- Y2RhGa6 (space group P-3), neutral Y vacancy, 27-atom cell, from the pure elements: MACE-MPA-0 (machine-learned potential) formation energy E_f 2.83 eV
- Pt2ScSrZn (space group #119), neutral point defect Pt_i, pure-element reservoirs, 25-atom supercell: HSE06 (remark: doubtful: it includes the strain energy of another functional's geometry) formation energy E_f 0.91 eV
- Fe3RuTa2 (space group #194), neutral point defect Ta_Ru, pure-element reservoirs, 36-atom supercell: r2SCAN formation energy E_f 0.35 eV
- Pt9Cu2Ga (space group P4/mmm), neutral Cu vacancy, 48-atom cell, from the pure elements: optPBE-vdW (remark: doubtful: it includes the strain energy of another functional's geometry) formation energy E_f 0.83 eV